First-principles data

rutile-structured SnO2 (110) surface without adsorbates, etch step CH3Cl(g) → CH3 (on 1 O) + Cl (on 1 Sn) (CH3Cl breaking its C-Cl bond), computational cell spanning 1.29 nm² in the surface plane | transition-state theory on HSE06-D3(BJ)//r2SCAN+rVV10 (remark: not checked against measurements; sensitive to the slab's thickness) | log10 of the rate of crossing the barrier in s⁻¹ (from the gas at 1 Torr, per free site, 250 °C) -2.5 | log10 of the rate of crossing the barrier in s⁻¹ (from the gas at 1 Torr, per free site, 600 °C) -0.7 | log10 of the rate constant of crossing the barrier in s⁻¹ (from the adsorbed state, 25 °C) -10.2 | log10 of the rate constant of crossing the barrier in s⁻¹ (from the adsorbed state, 250 °C) -0.8 | log10 of the rate constant of crossing the barrier in s⁻¹ (from the adsorbed state, 600 °C) 4.3
freestanding monolayer h-BN with I substituted at the N site | dielectric-dependent range-separated hybrid r2SCAN (remark: a further charge may be stable) | most stable charge with Fermi level in mid gap 0.00 e | highest stable charge 2 e | lowest stable charge -1 e
the reaction Ir(CH2CHCH2)(CO)3* → Ir(CH2CHCH2)(CO)2* + CO* on Al/Ir-terminated IrAl(110) | harmonic transition-state theory on optB88-vdW//rev-vdW-DF2 (remark: the same calculation in rev-vdW-DF2 missed its lab check on barriers) | log10 of the forward rate constant in s⁻¹ (200 °C) 7.5 | log10 of the forward rate constant in s⁻¹ (300 °C) 8.4 | log10 of the forward rate constant in s⁻¹ (400 °C) 9.1 | log10 of the backward rate constant in s⁻¹ (300 °C, per site at unit coverages) 0.4 | log10 of the reaction probability per collision from the gas (300 °C) 0.0
amorphous InGaZnO4, O atom (bonded to 2 In and 1 Zn; 3.89 Å from the defect) at interstitial H (charge +1; as a hydroxyl; nearest metals Zn at 2.2 Å, Zn at 2.4 Å, In at 2.5 Å, Ga at 2.7 Å and Ga at 2.8 Å) | LAK on r2SCAN geometries (remark: such values missed their lab check; a learned potential made the glass) | quadrupole coupling C_Q of ¹⁷O 5.18 MHz